DFT results

With rev-vdW-DF2, we obtain for CH3OH(ads) → CH3O(ads) + H(ads) on the Ru(0001) surface a transition-state O–H bond length for the bond being broken of 1.43 Å, an abs(ν_imag) at the TS, rigid slab of 1166 cm^-1, a q_Bader(ads) at the TS of -0.35 e and a ZPE difference between transition state and initial state of -0.24 eV.